compound & symmetry & method & electronic density of states at the Fermi level N(E$_{F}$) [per eV per atom] \\
\hline
MnAu6In & P4/mmm & DFT (r2SCAN) & 0.35 \\